Calculated properties

r2SCAN on r2SCAN+rVV10 geometries predicts that Sr impurity replacing Hf at the 180° DW on (010) in the polar o-phase (Pca2_1) of Hf0.5Zr0.5O2 (with the tetragonal pattern reversed and the polar layers in register, which is locally Pbca, cations ordered in planes that alternate along c, charge -2, defect at (0, 0, 0) of the non-polar parent's cell, one defect per 53 Å² of wall, wall moving with oxygen crossing the cation plane) (remark: not checked against measurements; uncorrected for its images' field, which can attract the wall) has an E_b (wall step through the defect, easier direction) of 0.832 eV, an energy barrier for the domain wall to step through the defect in the harder direction of 0.908 eV, an overall migration barrier of the domain wall past the defect in the easier direction of 0.891 eV and a highest overall energy barrier for domain-wall motion past the defect in the harder direction of 0.998 eV.

ωB97X-D3(BJ) predicts that gaseous RhH(CH2CHCH2)I(CO) has a dipole moment of 5.46 D.